formula & case & functional & remark & core-level Hf 4f7/2 binding-energy shift (relative to the substrate's own line) [eV] \\
\hline
hydroxylated m-HfO$_2$($\bar{1}$11) with terminal and bridging OH coverages of 2.3 and 2.3 nm⁻² & surface Hf atom (bonded to 6 O, and to F of the adsorbate; 1.6 Å below the adsorbate-free surface's top heavy atom; one of 2 alike) beside intact adsorbed SiF4, at a coverage of 0.76/nm² & HSE06 ΔSCF on r2SCAN+rVV10 geometries & its lab check passed, but had no case like this; less sure for a transition metal in a compound & 0.35 \\